cubic Ce3HgO (Pm-3m), (100) surface plane by r2SCAN+rVV10 → surface energy 1.09 J/m²
cubic BaSrInNbO6 (F-43m) by HSE06 hybrid DFT → complexity factor of the electrons in HSE06 5.5, electron mass in HSE06, in the lightest direction 2.69 mₑ, electron mass in HSE06, in the heaviest direction 2.69 mₑ, least vertical distance from the electrons' band to the next, near its edge, in HSE06 0.00 eV, assured complexity factor of the electrons in HSE06 4.9, assured density-of-states mass of the electrons in HSE06 6.37 mₑ
monoclinic W2NCl9 (P21/c) by HSE06 hybrid DFT → calculated band gap 2.49 eV
monoclinic Ba8AgGa2 (C2/m) by r2SCAN+rVV10 → bulk modulus 15 GPa